Calculations on barium lanthanum lead oxide (BaLa2PbO6) (R-3, no. 148) with MACE-MPA-0 (machine-learned potential) yield a bulk elastic modulus of 81 GPa.